Calculated properties

an O vacancy near the interface of HfO2/SiO2 on Si(001), 2.3 Å into the amorphous SiO2 from interface 3, the second interface of SiO2 with HfO2, at a site bonded to 2 Si; HISS (remark: one site in one model; shallow levels aren't counted; includes a wider rearrangement of the stack); preferred charge state for a Fermi level at the Si valence-band edge 2 e; thermodynamically stable charge state for EF at the Si CBM 0.00 e
O interstitial close to the Si(001)/Si4O5N2 interface, 2.7 Å into amorphous Si4O5N2 from interface 1, bonded to 1 N + 1 Si at charge 0 and to 2 Si at charge -2; TASK (remark: one site in one model; shallow levels aren't counted); preferred charge state for a Fermi level at the Si valence-band edge -1 e; thermodynamically stable charge state for EF at the Si CBM -2 e